gas-phase dissociative electron attachment e⁻ + MoCl3(NCMe)2 → MoCl3(NCMe)⁻ (rearranged) + MeCN, NCMe: acetonitrile; ωB97M-V//ωB97X-D3(BJ) (remark: not checked against measurements); 0 K thermochemical threshold energy -1.42 eV
the gas-phase dissociative electron attachment e⁻ + CoEt(CO)4 → Co(CO)4 + C2H5⁻; r2SCAN-D4//ωB97X-D3(BJ) (remark: not checked against measurements; the double hybrid and the other functionals disagree); 0 K thermochemical threshold energy 1.99 eV
gas-phase dissociative ionization e⁻ + LaPhCl2 → LaPhCl + Cl⁺ + 2 e⁻; B2GP-PLYP-D3(BJ)//ωB97X-D3(BJ) (remark: not checked against measurements); 0 K thermochemical threshold energy 18.21 eV
gas-phase dissociative electron attachment e⁻ + Ni(OH)(iPr-amd) → Ni(OH) + iPr-amd⁻, iPr-amd: N,N'-diisopropylacetamidinato; B2GP-PLYP-D3(BJ)//ωB97X-D3(BJ) (remark: not checked against measurements; spin-contaminated; an electronic state is unsure); 0 K thermochemical threshold energy 2.32 eV
gas-phase dissociative ionization e⁻ + Ru(NH2)(hfac)(CO)2 → Ru(hfac)(CO)2⁺ + NH2 + 2 e⁻, hfac: hexafluoroacetylacetonato; r2SCAN-D4//ωB97X-D3(BJ) (remark: not checked against measurements); 0 K thermochemical threshold energy 10.68 eV
the gas-phase dissociative ionization e⁻ + WCl3Br2 → WCl2Br2 + Cl⁺ + 2 e⁻; CCSD(T)//ωB97X-D3(BJ) (remark: not checked against measurements; some of this molecule's thresholds have a large triples correction); 0 K thermochemical threshold energy 15.58 eV
gas-phase dissociative electron attachment e⁻ + Sc(NH2)(NEtMe)2 → Sc(NEtMe)2 + NH2⁻; r2SCAN-D4//ωB97X-D3(BJ) (remark: not checked against measurements); 0 K thermochemical threshold energy 3.60 eV
the gas-phase ion-pair formation e⁻ + VCl3(OEt) → VCl2(OEt)⁺ + Cl⁻ + e⁻; CCSD(T)//ωB97X-D3(BJ) (remark: not checked against measurements; some of this molecule's thresholds have a large triples correction); 0 K thermochemical threshold energy 7.95 eV